DFT results

- Zr3Sr4O10 in No. 139: r²SCAN gap slope with pressure 12.8 meV/GPa, calculated gap slope with log volume -1.87 eV, calculated least direct gap slope with log volume -0.55 eV, hydrostatic bulk modulus 147 GPa
- K3Rb4F8 in No. 12: r²SCAN mean Bader basin volume (Rb) 25.5 Å³, mean Bader basin volume (K) 21.0 Å³, mean Bader basin volume (F) 18.9 Å³
- Fe5Pt in P4/mmm: r²SCAN density 10.5 g/cm³
- IrAlSr2O6 in No. 225: r²SCAN colour CIELAB (L*) 41, colour CIELAB (a*) -7, colour CIELAB (b*) -9, colour CIELAB (C*) 12